First-principles data

GGA-PBEsol run on Ba3ZnNi2O6 (space group C2, No. 5) finished: magnetic moment = 0.33 Bohr magnetons per atom